First-principles data

clean copper (111) surface, (cyclopentadienyl)tris(dimethylamido)hafnium adsorbed on a full inhibitor layer of isopropanol (bound by iPrOH → C3H7O* + ½ H2; 3.4 per nm²), less one molecule per cell,, 1.48 nm² cell | r²SCAN+rVV10 | minimum H(molecule)–Cu(surface) distance: 2.64 Å | vertical distance of the precursor's Hf above the undisturbed layer's highest heavy atom: 2.4 Å | net Bader charge on the adsorbed molecule: -0.03 e